With r2SCAN meta-GGA, we obtain for Cl_i in rhombohedral aluminium trifluoride (remark: the guest may have taken a host atom's site) a distance between Cl and its nearest neighbor F in the +3 charge state of 1.64 Å and a distance between Cl and its nearest neighbor Al in the -1 charge state of 2.16 Å.